Simulation summary

Compound & System & Theory & Remark & E_form [eV per atom] \\
\hline
MoSeTe & nanosheet & LDA & doubtful: it includes the strain energy of another functional's geometry & -0.33 \\